Q: What does r2SCAN+rVV10 give for NaPtGa2 [Cmcm]?
A: The calculated density is 8.39 g/cm^3, the E_hull (compound itself excluded from the hull) is 14 meV per atom, the cohesive energy E_c is 3.82 eV atom⁻¹ and the density of states at the Fermi energy is 0.45 per eV per atom.